Sn diffusion in bulk hcp Ru was studied in DFT-r2SCAN (remark: this method missed its lab check), where its activation enthalpy of diffusion, including any defect formation enthalpy equals 4.78 eV.
a V_O+NH defect near the interface of a-Al2O3 on β-Ga2O3(-201) (1.1 Å into the β-Ga2O3 from interface 1) was studied in DFT-HSE06 (remark: one site in one model; the passivant doesn't stay bonded at the defect; includes a wider rearrangement of the stack; not checked against measurements), where its energy released on binding a free NH radical (positive if bound), charge +2 throughout equals 3.65 eV, its energy released on binding a free NH radical (positive if bound), charge +1 throughout equals 4.20 eV and its binding energy (positive if bound) relative to a free NH radical (Fermi level at the VBM of β-Ga2O3) equals 3.65 eV.
Within rev-vdW-DF2, a 3-layer stack of WS2 in AbA BcB CaC stacking (sites lettered from the bottom, anions in capitals) (remark: not checked against measurements; this method probably binds layers somewhat too strongly) is found to have an interlayer binding energy per van der Waals gap of 22.44 meV Å⁻².
Within DFT-r2SCAN, a Zn atom (with a share of the trapped electrons; neighbours O at 1.95, 1.98 and 2.03 Å; nearest metal Zn at 2.45 Å; 2.58 Å from the defect) at interstitial H (charge -1; as a hydroxyl; nearest metals Zn at 2.3 Å, Ga at 2.4 Å, Ga at 2.5 Å, Zn at 2.6 Å and Ga at 3.3 Å) in Ga-Zn-O in the amorphous phase (Ga:Zn at. ratio 2:1) (remark: a learned potential made the glass; it may ionize in a larger cell; metals trap two of the electrons) is found to have a sphere-projected s population difference for the same atom (defective minus defect-free) of 0.06.